Computed values

| Formula | Space group | Case | Method | Remark | Result |
|---|---|---|---|---|---|
| InGaZnO4 | No. 10 | Cr_Ga, ordered cation arrangement, net magnetization 1 μB (q = +2), 2 μB (q = +1) | DD-r2SCAN | such values missed their lab check | vertical emission energy for radiative electron capture at charge state +2 2.28 eV; Franck-Condon photoionization energy for hole release from charge +2 1.80 eV |
| the reaction CH3CH* → CH3C* + H* on Rh(211) | - | - | r2SCAN+rVV10//rev-vdW-DF2 | the same calculation in rev-vdW-DF2 missed its lab check; the slab's lower magnetic state isn't used | activation barrier relative to the adsorbed reactant 0.16 eV |
| amorphous InGaZnO_x (In/Ga/Zn molar ratio 3/1/2) | - | O atom (bonded to 3 In and 1 Zn; 3.12 Å from the defect) at an O vacancy (charge +2; the missing O was bonded to 3 In and 1 Zn; nearest metals In at 2.4 Å, In at 2.4 Å, In at 2.4 Å, Zn at 2.9 Å and In at 3.2 Å) | HSE06 on r2SCAN geometries | such values missed their lab check; a learned potential made the glass | ¹⁷O quadrupolar coupling constant C_Q 1.79 MHz |
| Al-substituted rutile TiO2 (8-f.u. supercell, 2 Al_Ti, 1 oxygen vacancy) | - | most stable configuration found, (110)-oriented film coherently strained on MoO2, P1 symmetry, axes of the ideal rutile cell with a ≤ b, monodomain, 0 K, fixed strain | r2SCAN+rVV10 with PBEsol's Born charges and ε∞ | this method missed its lab check; the cell is polar, so this may be a frozen ferroelectric's response; undoped rutile TiO2 comes out much too soft | out-of-plane differential permittivity averaged over fields from −1 to +1 MV/cm 65.4; induced polarization along the film normal at E = 1 MV/cm (stiffer bias polarity) 4.36 μC cm⁻²; stored energy density at an out-of-plane field of 1 MV/cm in the stiffer direction 2.02 J/cm³ |
| orthorhombic (Pca2_1) Hf0.5Zr0.5O2(001) ferroelectric capacitor with Mo(110) electrodes at zero bias | - | 8 cation planes thick, ordered alloy, bcc Mo strained to fit the film, abrupt single-domain model, polarization counted from cubic fluorite, with W in place of all the outermost cations and 1 O added for each outermost cation at its top interface, polarized away from the top interface | RPBE on r2SCAN+rVV10 geometries | the same calculation in HSE06 missed its lab check; the film became distorted at an interface | conduction-band offset from the electrode Fermi level (P away from the interface) 1.98 eV; electron injection barrier at the electrode to which the polarization points 1.30 eV; Φp (P pointing away from the interface) 2.20 eV; φBp at the interface where P points from the film into the electrode 2.88 eV |
| gas-phase reaction BMe2(nPr) → BHMe2 + propene | - | - | transition-state theory on ωB97M-V | not checked against measurements | log10[k∞(200 °C)/s⁻¹] -2.8; log10[k∞(300 °C)/s⁻¹] -0.1; log10[k∞(400 °C)/s⁻¹] 1.8 |
| Ru(0001) with a terrace F density of 1.0 per nm² | - | etch step *RuF + *F → RuF2(g) (the Ru is an adatom, and takes F from the terrace), cell area 1.01 nm² | rev-vdW-DF2//r2SCAN+rVV10 | not checked against measurements; the open-shell product is less sure | net reaction energy after product desorption 4.57 eV; E_des(product) 4.20 eV |
| dissociative attachment of a free electron to PFCl (gas phase, products PCl⁻ and F) | - | - | ωB97M-V//ωB97X-D3(BJ) | not checked against measurements | thermochemical onset at 0 K 3.75 eV |
| a stack of MoS2, WS2 and WS2 (bottom to top) in AbA CaC AbA stacking | - | sites lettered from the bottom, anions in capitals, strained to a common lattice | DFT-LDA | not checked against measurements; the LDA lacks long-range dispersion | interlayer binding energy per interface 12.25 meV/Å² |
| α-quartz SiO2 | No. 154 | (F_O–Mg_Si) defect complex, charge 0, spin 1/2, about C1 symmetry, nucleus: O with 1 Si at 1.57 Å and 1 Mg at 1.82 Å, 2.97 Å from the atom with the most spin | HSE06 hybrid DFT | HSE06, which gave the structure, may spread the hole too far | ¹⁷O hyperfine coupling (Axx + Ayy + Azz)/3 -5.12 MHz; uniaxial hyperfine constant b of the oxygen-17 nucleus (A∥ = a + 2b) -5.64 MHz; electric quadrupole interaction constant eQV_zz/h of O-17 -2.53 MHz; η 0.07; Voronoi atomic spin population ρ 0.034 electrons; PAW-sphere s spin population of the atom 0.001 electrons |
| O3≡Si• dangling bond near the SiO2/Si(110) interface | - | 4.3 Å into the amorphous SiO2 from interface 2, total charge 0, reaction: Si• + H2 → Si-H + H | r2SCAN+rVV10 | one path at one site in one model; the products have a lower arrangement; the same calculation in HSE06 missed its lab check | energy of the reaction-path end point relative to the neutral dangling bond and H2 at infinite separation 0.39 eV |
| (100)-oriented freestanding β-Ga2O3 (C2/m) film 6 cation layers thick | - | indexed on a 12.2 × 3.0 × 5.8 Å cell, 2×1 cell, with 1 × (O added as a peroxide) on each face per 35 Å² cell | r2SCAN+rVV10 | not checked against measurements | average bond length in cation layer 1 from the surface (averaged over both surfaces) 1.899 Å; average bond length in cation layer 2 from the surface (averaged over both surfaces) 1.929 Å; average bond length in cation layer 3 from the surface (averaged over both surfaces) 1.931 Å |
| amorphous Al2O3 with 7.2 F per nm² | - | C atom (in CH3; bonded to 3 H, and to Al of the surface) of reacted GaMe3 (split into C2H6Ga (on F) and CH3 (on Al)), coverage 0.90 per nm² | r2SCAN on r2SCAN+rVV10 geometries | one small patch, and a learned potential made the glass; the surface is metastable, as it has a lower form; other products may be lower | net Bader charge of the carbon atom in the ground state -0.67 e; Bader charge on C in the core-hole state, including the charge of the hole -1.34 e; ΔN_Bader of the adsorbate (core-hole state minus ground state, overestimates charge transfer) 0.16 |
| ZrB2 | No. 191 | Ru diffusion via vacancies, substitutional on the Zr site, paired with V_Zr | r2SCAN meta-GGA | - | Bader charge of Ru in the lowest-energy configuration 0.27 e; local magnetic moment on Ru in the most stable configuration 0.0 μ_B; ΔV_rel (ground state) -9.7 Å³; shortest Ru-B distance in the lowest-energy state 2.45 Å; shortest Ru-Zr distance in the lowest-energy state 3.08 Å |
| amorphous gallium zinc oxide (2:1 Ga:Zn) with one O replaced by N | - | at the oxygen site whose three bonds to gallium measured 1.87, 1.90 and 1.94 Å before defect formation | HISS | a learned potential made the glass; not checked against measurements, and a related check on crystals missed; a single hole may be bound too weakly; one site in one model | effective electron correlation energy (U) 0.74 eV |
| reaction in water in which HO2⁻ oxidizes the Si-H bond of Si(GeH3)F2-H (a molecular model of SiGe) | - | 3 extra explicit H2O, [etchant] = 1 M, multistep oxidation pathway | ωB97M-V/C-PCM//B3LYP-D4 | this method missed its lab check; no saddle was found, so a constrained structure stands in for it | free energy of the Si–O bond-forming transition state TS1 relative to the isolated reactants at 25 °C 27.5 kJ mol⁻¹ |
| amorphous HfO2 with 6.7 OH/nm² | - | reaction O-H* + MoCl5 → O-MoCl4* + HCl at a full inhibitor layer of butylphosphonic acid (bound by BuPO3H2 + OH* → PC4H10O3* + H2O; 3.3 per nm²), less one molecule per cell,, supercell area of 1.19 nm² | optB88-vdW//r2SCAN+rVV10 | not checked against measurements; a product has no bond to the surface, and might desorb; one patch of a glass that a learned potential made | reaction energy to the adsorbed products, relative to the separated reactants -1.65 eV |
| adsorbate-free Cu (111) facet | - | C atom (bonded to H, 2 C and Hf; one of 5 alike) of intact adsorbed HfCp(NMe2)3, coverage 0.67 × 10¹⁴ cm⁻² | r2SCAN ΔSCF on r2SCAN+rVV10 geometries | its lab check passed, but had no case like this; a charge-transfer final state, so the main line may lie higher | BE(C 1s) relative to the Fermi edge with single-line experimental calibration 285.37 eV |
| reaction AlH2(Cp)* → AlH(Cp)* + H* on Al-terminated γ-TiAl(110) | - | - | optB88-vdW//rev-vdW-DF2 | the same calculation in rev-vdW-DF2 missed its lab check; a bond is so stretched that an adsorbate may be little more than its pieces; the saddle has no imaginary mode on a rigid slab; the path may not begin at the reactant's pose | activation barrier relative to the adsorbed reactant 0.24 eV |
| wurtzite GaN | No. 186 | Cr_Ga, q = +1, S = 2/2, n_def = 1×10²⁰ cm⁻³, without phonon–carrier scattering, orientational average | r2SCAN + T-matrix and Boltzmann transport | this method missed its lab check on dopants that give free carriers; the defect's scattering is probably a little low; leaves out scattering by the defect's spin or reorientation; the change in the bonds probably reaches beyond the atoms calculated | κph at 300 K for a 20 nm phonon-boundary scattering length 19.4 W/m-K; κph at 300 K for a 100 nm phonon-boundary scattering length 50.5 W/m-K; κph at 300 K for a 1000 nm phonon-boundary scattering length 111 W/m-K |
| gaseous Mg(SMe)2 | - | name: bis(methanethiolato)magnesium | binary-encounter-Bethe (BEB) theory on Hartree-Fock orbitals with an ωB97M-V threshold | not checked against measurements | electron-impact TICS at 10 eV 0.641 Å²; electron-impact TICS at 12 eV 2.19 Å²; electron-impact TICS at 15 eV 4.64 Å²; electron-impact TICS at 20 eV 8.55 Å²; electron-impact TICS at 30 eV 13.4 Å²; electron-impact TICS at 50 eV 16.6 Å² |
| KAu4In2 | I4/mcm | r2SCAN structure | HSE06 + Boltzmann transport with a constant mean free path | the same calculation in r2SCAN missed its lab check; so anisotropic that a polycrystal's value can lie far from the mean | low-field Hall coefficient R0 for H ∥ a at T = 295 K -1.64 ×10⁻¹⁰ m³/C; normal Hall coefficient at 295 K in a weak magnetic field parallel to c (negative for n-type conduction) 3.04 ×10⁻¹⁰ m³/C; directional mean of the ordinary Hall coefficient for ωcτ ≪ 1 at 295 K (RH < 0 for electrons) -0.081 ×10⁻¹⁰ m³/C |
| gaseous Rh(CO)(NO) | - | name: carbonyl(nitrosyl)rhodium | ωB97M-V//ωB97X-D3(BJ) | - | energy of the optimised cation relative to the vertically ionised molecule -0.33 eV |
| Si(111), with one Cl on each top Si atom | - | etch step H(g) → H (on its neighbour Si), with none of the surface's bonds parted (the first reaction of H• near the Si-Si back bond of (*Si)3SiCl), 1.15 nm² cell | RPBE//r2SCAN+rVV10 | not checked against measurements | adsorption energy before reaction (negative if bound) 0.07 eV; E(product) − E(separated reactants) -0.20 eV |
| anatase TiO2 | I41/amd | Ge on Ti's site, charge +1, spin 1/2, about Cs symmetry, nucleus: O with 3 Ti at 1.92 to 2.00 Å, 2.72 Å from the atom with the most spin, mean of 2 alike | HSE06 hybrid DFT | - | ¹⁷O hyperfine coupling (Axx + Ayy + Azz)/3 -8.41 MHz; uniaxial hyperfine constant b of the oxygen-17 nucleus (A∥ = a + 2b) -6.59 MHz; electric quadrupole interaction constant eQV_zz/h of O-17 -1.17 MHz; η 0.83; Voronoi atomic spin population ρ 0.037 electrons; PAW-sphere s spin population of the atom 0.001 electrons |
| C36 NbZn2 | P63/mmc | r2SCAN structure | DFT (PBEsol) | - | ballistic conductance per unit area across the (0001) plane 0.233 ×10¹⁵ S/m²; ballistic conductance per unit area across the (10-10) plane 0.227 ×10¹⁵ S/m²; ballistic conductance per unit area across the (11-20) plane 0.232 ×10¹⁵ S/m²; ballistic conductance per unit area across the (10-11) plane 0.228 ×10¹⁵ S/m² |
| Zr(NEtMe)4 adsorbed on amorphous Si3N4 with 4.3 NH2 and 4.3 NH per nm² | - | coverage 0.43 × 10¹⁴ cm⁻², molecular state | rev-vdW-DF2//r2SCAN+rVV10 | not checked against measurements; one small patch, and a learned potential made the glass; the surface is metastable, as it has a lower form; a bond of the surface opens | E_ads (negative for stable adsorption) -1.49 eV |
| aqueous conversion of [Ba(NO3)(H2O)8]⁺ (distorted capped square antiprismatic, singlet, ligand bound by 1 O) to [Ba(NO3)(H2O)6]⁺ (dodecahedral, singlet, ligand bound by 2 O) | - | balanced by liquid water; ligand, in any protonation state: nitrate | PBE0-D3(BJ)/SMD//B3LYP-D4 with no outer waters | not checked against measurements | standard free energy change ΔG° at 25 °C -15.5 kJ mol⁻¹ |
| bare (110) face of molybdenum | - | reaction [C4H9S]* + AlEt3 → Et* + [C4H9S]AlEt2 (AlEt3 = triethylaluminium) at a full inhibitor layer of butanethiol (bound by BuSH → C4H9S* + ½ H2; 5.9 per nm²), less one molecule per cell,, supercell area of 1.54 nm² | rev-vdW-DF2//r2SCAN+rVV10 | not checked against measurements; the separated products may be too high | energy of the separated products relative to the separated reactants 1.15 eV |
| perovskite-type SrTiO3 in which barium replaces 4 of the strontium atoms in 8 formula units | - | one quasi-random cell, (001) film clamped to the lattice of LaNiO3, space group P42mc, pseudocubic axes a ≤ b | DFT-LDA | not checked against measurements; functionals give different forms of the perovskite cell; for one orientation of the dopants; omits the quantum motion that keeps real SrTiO3 non-polar; includes local shifts around the defects | average Ti polar off-centering along a 0.000 Å; average Ti polar off-centering along b 0.000 Å; site-averaged Ti polar displacement δc 0.264 Å |
| an isolated pair of neutral Ir and Tl atoms | - | lowest electronic state found, classical scattering by the repulsive part of the potential, by centre-of-mass energy | scalar-relativistic CCSD(T) | not checked against measurements; less sure, as one determinant describes the pair poorly | diffusion cross section at 100 eV 5.97 Å²; diffusion cross section at 300 eV 3.98 Å² |
| gas-phase ligand exchange Pt(CH3)2(cod) + AlH3 → PtH(CH3)(cod) + AlH2(CH3) | - | cod: 1,5-cyclooctadiene | ωB97M-V//ωB97X-D3(BJ) | not checked against measurements | enthalpy of reaction at 298 K -40.9 kJ mol⁻¹; ΔGr at 1 bar and 100 °C -54.8 kJ mol⁻¹; ΔGr at 1 bar and 200 °C -58.2 kJ mol⁻¹; ΔGr at 1 bar and 300 °C -61.5 kJ mol⁻¹; ΔGr at 1 bar and 400 °C -64.8 kJ mol⁻¹ |